DFT results

According to r²SCAN, the (110) facet of thiospinel Ir2CuS4 in Fd-3m (CuIrS2 termination above S) has a work function of 5.3 eV. According to r²SCAN, the (001) facet of Cu2ScSi2 in I4/mmm (2 Cu termination above Si) has a work function of 4.4 eV. At the r²SCAN level, the (100) surface of Cu3AsSe2S2 in Fmm2 (ending in Cu2S2 over CuAsSe2) shows a work function of 5.5 eV. At the r²SCAN level, the (010) facet of Ti3SiO in Cmcm (half a plane of O termination above Ti) shows a work function of 3.8 eV. According to r²SCAN, the (100) facet of ordered Mg0.5Zn0.5Ag in Fm-3m (2 Ag termination above MgZn) has a work function of 4.2 eV. At the r²SCAN level, the (10-11) surface of ScZn2 in P63/mmc (ending in half a plane of Zn over ScZn) shows a work function of 3.5 eV. At the r²SCAN level, the (010) facet of In4Pd5Ba2 in Fmmm (2 In termination above 4 Pd) shows a work function of 4.0 eV. At the r²SCAN level, the (101) facet of Nb2ZrC3 in Immm (ZrC termination above NbC) shows a work function of 2.7 eV. According to r²SCAN, the (110) facet of Cr4La3SrO12 in Cm (2 O termination above O, SrLaCr2, O, 2 O, 2 O and O) has a work function of 4.8 eV. According to r²SCAN, the (001) facet of Ti3CN2 in Immm (TiN termination above TiC) has a work function of 2.8 eV. At the r²SCAN level, the (100) facet of cubic holmium dihydride (Ho termination above 2 H) shows a work function of 3.9 eV. According to r²SCAN, the (001) facet of SnVRh2 in I4/mmm (half a plane of Rh termination above VSn) has a work function of 4.2 eV.